[r2SCAN meta-GGA] CaGa2S4 in Cccm, orthorhombic: position of the strongest infrared absorption band = 283 cm⁻¹, intensity of the strongest IR band = 745 km/mol, total infrared absorption intensity = 2549 km/mol, wavenumber of the highest-lying longitudinal polar phonon = 391 cm⁻¹
[r2SCAN+rVV10] NH4Al(CO3)(OH)2 in Pnma, orthorhombic: phonon free energy at 50 K = 199 meV/atom, phonon free energy at 100 K = 199 meV/atom, phonon free energy at 200 K = 194 meV/atom, phonon free energy at 298 K = 186 meV/atom, phonon free energy at 600 K = 139 meV/atom, phonon free energy at 1000 K = 37 meV/atom
[r2SCAN and r2SCAN+rVV10] CuGaTe4Zn2 in I-42m, tetragonal (remark: signs depend on the cell's orientation): electronic part of the linear electro-optic coefficient r63 = -4.22 pm/V, electronic part of the linear electro-optic coefficient r41 = -4.30 pm/V
[r2SCAN meta-GGA] O6Pb4Ti in Cc, monoclinic (remark: signs depend on the cell's orientation): electronic part of the linear electro-optic coefficient r33 = 1.28 pm/V, electronic part of the linear electro-optic coefficient r11 = -1.03 pm/V, electronic part of the linear electro-optic coefficient r23 = -0.34 pm/V, electronic part of the linear electro-optic coefficient r13 = 0.31 pm/V, electronic part of the linear electro-optic coefficient r62 = 0.41 pm/V, electronic part of the linear electro-optic coefficient r31 = 0.99 pm/V
[r2SCAN+U] MnTaWO6 in P42nm, at 300 K: median free path ℓ of the phonons that carry heat = 35 nm, median group velocity of heat-carrying phonons = 3.0 km/s, median relaxation time τ of the heat carriers = 9.1 ps
[r2SCAN + SOC] Fe4Si3Ti in P4/mmm, tetragonal, electron transport (remark: The undoped crystal's own electrons and holes change the coefficient by 10 μV/K or more up to 10²⁰ per cm³ at 300 K, up to 10²¹ at 600 K and up to 10²¹ at 900 K, and the second set's often at heavier doping and lower temperature too. Those values, of which some even have their sign reversed, hang on the gap, and on giving electrons and holes the same relaxation time. HSE06 gives these bands a gap of 1.10 eV): Seebeck coefficient (1e+18 cm⁻³ doping, 300 K) = 193 μV/K, Seebeck coefficient (1e+19 cm⁻³ doping, 300 K) = -89 μV/K, Seebeck coefficient (1e+20 cm⁻³ doping, 300 K) = -385 μV/K, Seebeck coefficient (1e+21 cm⁻³ doping, 300 K) = -203 μV/K
[r2SCAN meta-GGA] Al2MgO4 spinel: hole effective mass in the Fröhlich model = 8.1 m_e, electron effective mass in the Fröhlich model = 0.40 m_e
[r2SCAN+U and HSE06] FeLaO6SnZn in Pc, monoclinic: single-crystal elastic constant C11 = 290 GPa, single-crystal elastic constant C12 = 96.0 GPa, single-crystal elastic constant C13 = 131 GPa, single-crystal elastic constant C22 = 149 GPa, single-crystal elastic constant C23 = 127 GPa, single-crystal elastic constant C33 = 253 GPa